First-principles data

compound & symmetry & method & elastic stiffness constant C$_{45}$ [GPa] & elastic stiffness constant C$_{46}$ [GPa] & elastic stiffness constant C$_{56}$ [GPa] \\
\hline
Li$_{2}$Mg[B$_{6}$O$_{7}$(OH)$_{6}$]$_{2}$·2H$_{2}$O & P$\bar{1}$, No. 2 & r2SCAN+rVV10 & -4.9 & -2.0 & -0.7 \\